First-principles data

formula  system  functional  remark  log10 of the reverse rate coefficient in s⁻¹ per surface site at 300 °C, for unit coverages of the reacting species
elementary step HCOOH* ⟶ HCOO* + H* on a Ru(0001) surface precovered with trimethylenemethane, C(CH2)3, at 2.9 nm⁻²  1.02 nm² cell, tmm: trimethylenemethane  harmonic transition-state theory on RPBE//rev-vdW-DF2  the barrier may be too high, as the path starts above the reactants' lowest state  3.8